At the MACE-MPA-0 (machine-learned potential) level, La2GaInO6 (R-3) (remark: without LO-TO splitting) shows a highest-frequency Γ mode without LO–TO splitting of 629 1/cm.
According to r2SCAN, Ba3ZrPb2O9 (P-3m1) has a calculated direct gap E$_g$,dir of 1.507 eV.
According to PET-OMat-S (machine-learned potential), cesium osmium sulfide (CsOs$_2$S$_6$) (Fd$\bar{3}$m) has a ΔE$_f$ of -0.15 eV atom⁻¹.
According to PBEsol, magnesium cadmium zinc oxide (MgCdZnO$_3$) (Cm) (+3% uniaxial strain along [001], other dimensions held) has a calculated bandgap of 0.74 eV.
According to PBE, Ga$_2$Al$_2$N$_3$As (P3m1) (-2% uniaxial strain along [11-20]) has a unit-cell edge length a of 3.308 Å, a c-axis length of 11.48 Å, a volumetric mass density of 4.789 g/cm^3, an average nearest-neighbor distance of 2.007 Å, a distance from gallium to the closest atom in its first coordination shell of 1.994 Å and a d$_{max}$ from Ga to its first coordination shell of 2.015 Å.
According to LDA, strontium titanium niobium oxide (Sr$_2$TiNbO$_6$) (P4/mmm) has a density of states within about 0.2 eV of the Fermi energy of 0.199 states/eV per atom.
At the PBEsol level, Ti2NbAl5 (Pmm2) shows an atomic volume of 15.7 Å³ per atom.
According to r2SCAN, a sheet of In2TeSe (+1% biaxial strain in its plane) has an average nearest-neighbor distance of 2.746 Å, a distance between the outermost atomic planes of 3.904 Å, a distance from tellurium to the closest atom in its first coordination shell of 2.849 Å and a d$_{max}$ from Te to its first coordination shell of 2.903 Å.
According to MACE-MPA-0+D3(BJ) (machine-learned potential), ordered GaP$_{0.5}$As$_{0.25}$Sb$_{0.25}$ (R3m) (on the lattice of In4P2AsSb) has an elastic stiffness constant C$_{44}$ of 23.92 GPa, a Poisson's ratio from the Hill-averaged bulk and shear moduli of 0.045, a polycrystalline longitudinal sound velocity of 3.661 km/s, a transverse elastic wave velocity in the polycrystal of 2.527 km/s and a θ$_D$^el of 267.7 K.
According to SCAN, chromium gallium oxide (Cr$_3$GaO) (Pm$\bar{3}$m) has an atomic volume of 10.9 Å³ per atom.
At the PBEsol level, α-gallium mononitride (-1% uniaxial strain along [0001]) (remark: doubtful) shows a stress along the uniaxial loading direction (positive for tension) of -3.306 GPa.
According to rVV10, hexagonal GST147 (P$\bar{3}$m1) (-2.4% biaxial strain in the (0001) plane, other dimensions held) has a softest optical mode frequency at q = 0 (negative if unstable) of 20.30 1/cm.
According to AM05, TiTaSi2 (Pmm2) (remark: doubtful: it includes the strain energy of another functional's geometry) has a ΔE$_f$ of -0.50 eV atom⁻¹.
At the r2SCAN level, TiSiC$_2$ (P3m1) (P3m1 order with 38% unlike pairs) shows a hole eff. mass (directional harmonic avg.) of 0.712 m₀.
At the PET-OMat-S (machine-learned potential) level, the Ni-Au compound NiAu$_4$ (Im$\bar{3}$m) shows a ΔE$_f$ of 0.25 eV atom⁻¹.
At the SevenNet-l3i5 (machine-learned potential) level, 1T-vanadium(IV) telluride (P$\bar{3}$m1) (remark: doubtful: it includes the strain energy of another functional's geometry) shows a ΔE$_f$ of -0.31 eV atom⁻¹.
At the r2SCAN level, Li$_4$GeCO$_6$ (C2) (at 16 GPa) shows an atomic volume of 8.3 Å³ per atom.
According to PBE+U, CoZnOTe (P3m1) has a calculated bandgap of 0.00 eV.
At the PBE level, In$_2$Ga$_4$PAs$_5$ (Pm) (+1.6% biaxial strain in the (001) plane) (remark: doubtful: the gap is so narrow that the bands may be crossed or inverted) shows a calculated direct gap E$_g$,dir of 0.079 eV.
At the PBE level, barium strontium palladium oxide (BaSrPdO$_3$) (Imm2) shows an electron effective mass of 0.45 m₀.
According to PBE, the W-Nb compound WNb$_2$ (P$\bar{3}$m1) (+1% biaxial strain in the (0001) plane, other dimensions held) has a softest optical mode frequency at q = 0 (negative if unstable) of 139.5 1/cm.
According to PBEsol, NbWO5 (Amm2) (+2.4% biaxial strain in the (001) plane) has an atomic volume of 13.9 Å³ per atom.
At the HSE06@PBE level, Pb$_2$SiSe$_4$ (P2$_1$/c) (-1.5% biaxial strain in the (001) plane) shows a calculated bandgap of 1.85 eV.
According to MACE-MPA-0 (machine-learned potential), lutetium aluminum oxide (LuAl$_3$O$_6$) (R3) (on the lattice of GaAl3O6) has a softest optical mode frequency at q = 0 (negative if unstable) of 165.1 1/cm.